Computed values

monoclinic Al3AgK2Te6 (space group C2/c, monoclinic), temperature: 300 / Boltzmann equation in PET-MAD, on a structure that the potential relaxed and DFT didn't / proportion of lattice thermal conductivity due to interband phonon tunnelling at room temperature (Boltzmann transport, machine-learned interatomic potential): 30.81 % / four-phonon scattering rate normalized to the total rate for heat-carrying phonons at room temperature (BTE with MLP force constants): 10.7 % / MFP below which phonons contribute 50% of κ_lat at room temperature (ML potential, BTE): 17.7 nm / phonon thermal conductivity along a at room temperature from the BTE with MLIP force constants: 0.64 W/m-K / lattice thermal conductivity along the b axis at room temperature from the Boltzmann transport equation with a machine-learning potential: 0.57 W/m-K / c-axis κ_lat at room temperature from Boltzmann transport with a machine-learned force field: 0.29 W/m-K
monoclinic VNi4PO8F2 (space group P2_1/c, monoclinic), temperature: 300 / Boltzmann equation in PET-OMat, on a structure that the potential relaxed and DFT didn't / proportion of lattice thermal conductivity due to interband phonon tunnelling at room temperature (Boltzmann transport, machine-learned interatomic potential): 25.29 % / four-phonon scattering rate normalized to the total rate for heat-carrying phonons at room temperature (BTE with MLP force constants): 6.7 % / MFP below which phonons contribute 50% of κ_lat at room temperature (ML potential, BTE): 21.5 nm / phonon thermal conductivity along a at room temperature from the BTE with MLIP force constants: 2.20 W/m-K / lattice thermal conductivity along the b axis at room temperature from the Boltzmann transport equation with a machine-learning potential: 2.96 W/m-K / c-axis κ_lat at room temperature from Boltzmann transport with a machine-learned force field: 2.30 W/m-K
triclinic MoCu2O4 (space group P-1, triclinic), temperature: 300 / Boltzmann equation in PET-MAD, on a structure that the potential relaxed and DFT didn't / proportion of lattice thermal conductivity due to interband phonon tunnelling at room temperature (Boltzmann transport, machine-learned interatomic potential): 52.00 % / four-phonon scattering rate normalized to the total rate for heat-carrying phonons at room temperature (BTE with MLP force constants): 15.0 % / MFP below which phonons contribute 50% of κ_lat at room temperature (ML potential, BTE): 2.9 nm / phonon thermal conductivity along a at room temperature from the BTE with MLIP force constants: 1.16 W/m-K / lattice thermal conductivity along the b axis at room temperature from the Boltzmann transport equation with a machine-learning potential: 0.72 W/m-K / c-axis κ_lat at room temperature from Boltzmann transport with a machine-learned force field: 0.94 W/m-K
tetragonal Ga3In3Tl2Te14 (space group I-4, tetragonal), temperature: 300 / Boltzmann equation in PET-MAD, on a structure that the potential relaxed and DFT didn't / proportion of lattice thermal conductivity due to interband phonon tunnelling at room temperature (Boltzmann transport, machine-learned interatomic potential): 34.94 % / four-phonon scattering rate normalized to the total rate for heat-carrying phonons at room temperature (BTE with MLP force constants): 19.6 % / MFP below which phonons contribute 50% of κ_lat at room temperature (ML potential, BTE): 8.6 nm / phonon thermal conductivity along a at room temperature from the BTE with MLIP force constants: 0.29 W/m-K / lattice thermal conductivity along the b axis at room temperature from the Boltzmann transport equation with a machine-learning potential: 0.29 W/m-K / c-axis κ_lat at room temperature from Boltzmann transport with a machine-learned force field: 0.40 W/m-K